{"compound": "NaCrF₆", "space_group": "Fm-3m", "method": "BLYP", "net magnetization [μB per atom]": 0.12}
{"compound": "MoSn₂S₂Se₄", "space_group": "C2/m", "method": "DFT (LDA)", "net magnetization [μB per atom]": 0.09}